Calculated properties

- MgW (space group Cmmm, #65), (001) in-plane biaxial strain of -0.75%: DFT (PBEsol) maximum first-shell bond length around magnesium 3.319 angstrom, relative change in the (001) interplanar spacing 0.330 %